Computed values

Within r2SCAN, Y3Ga2Al3N8 (Pm) is found to have a mean atomic volume of 13.2 Å³/atom.
Pb2ZrNbO6 (P4/mmm) (+3% uniaxial strain along [001]) was studied in TPSS, where its mean atomic volume equals 14.3 Å³/atom.